DFT results

According to N12, monoclinic Co$_2$Cu$_6$NiPt in Pm has a density of states within about 0.4 eV of the Fermi level of 0.726 states/eV per atom, a spin polarisation near the Fermi level of -39.72 % and a largest spin moment on one atom of 1.483 μB. At the PBEsol level, rhombohedral CoGaPtTi in R3m shows a density of states within about 0.4 eV of the Fermi level of 0.518 states/eV per atom and a largest spin moment on one atom of 1.263 μB. At the r2SCAN level, TbAl2 in Fd-3m shows a density of states within about 0.4 eV of the Fermi level of 1.603 states/eV per atom, a spin polarisation near the Fermi level of -74.35 % and a largest spin moment on one atom of 6.244 μB. At the r²SCAN+D3(BJ) level, neutral N$_{\mathrm{i}}$ in orthorhombic Ge$_3$Sc in Cmcm (32 atoms per supercell) shows a density of states within about 0.4 eV of the Fermi level of 0.299 states/eV per atom. According to MS-PBEl, monoclinic Al$_2$Y$_8$Zn in C2/m has a density of states within about 0.4 eV of the Fermi level of 1.001 states/eV per atom. According to r2SCAN, tetragonal Ga$_7$PdY$_2$ in P4mm has a density of states within about 0.4 eV of the Fermi level of 0.269 states/eV per atom. At the vdW-DF-cx level, neutral Ti$_{\mathrm{Nb}}$ in hexagonal Nb$_2$TiZn$_6$ in P6/mmm (27 atoms per supercell) shows a density of states within about 0.4 eV of the Fermi level of 0.666 states/eV per atom. At the HSE06 level, Sr$_{\mathrm{Zr}}$ in tetragonal dizirconium silicide (Zr$_2$Si) in I4/mcm (substituted fraction x = 1/16) shows a density of states within about 0.4 eV of the Fermi level of 0.529 states/eV per atom. According to PBEsol+SOC, rhombohedral GdIn in R$\bar{3}$m has a density of states within about 0.4 eV of the Fermi level of 1.801 states/eV per atom, a largest spin moment on one atom of 6.786 μB and a largest orbital moment on one atom, in size of 0.099 μB. At the OFR2 level, neutral V$_{\mathrm{Pt}}$ in trigonal Pt$_2$Se$_{10}$Ta$_2$Zr in P$\bar{3}$m1 (45 atoms per supercell) shows a density of states within about 0.4 eV of the Fermi level of 0.361 states/eV per atom. According to r2SCAN, Si$_{\mathrm{Ge}}$ in hexagonal BiC$_2$GeHf$_4$ in P$\bar{6}$m2 (substituted fraction x = 1/4) has a density of states within about 0.4 eV of the Fermi level of 0.401 states/eV per atom. At the r²SCAN+D3(BJ) level, Al$_{\mathrm{Ta}}$ (site 1 of 2) in 6R-tantalum diselenide in R3m (substituted fraction x = 1/8) (remark: doubtful: the cells may differ in a second way, such as a distortion that only some of them made, so their differences needn't come from the stated change) shows a density of states within about 0.4 eV of the Fermi level of 0.423 states/eV per atom. According to HISS, hexagonal Al$_5$W in P6$_3$22 has a density of states within about 0.4 eV of the Fermi level of 0.140 states/eV per atom. At the r²SCAN+SOC level, a neutral La-on-Ba antisite in BaLaTe2 in R3m (28-atom cell) shows a density of states within about 0.4 eV of the Fermi level of 0.572 states/eV per atom. At the HSE06 level, Tl substituting for In (site 1 of 4) in In4GaAlSb6 in C2 (1 in 12) (remark: doubtful: the cells may differ in a second way, such as a distortion that only some of them made, so their differences needn't come from the stated change) shows a density of states within about 0.4 eV of the Fermi level of 0.349 states/eV per atom. At the r²SCAN+rVV10 level, monoclinic Sb$_2$Ti$_8$Zn in C2/m shows a density of states within about 0.4 eV of the Fermi level of 1.032 states/eV per atom.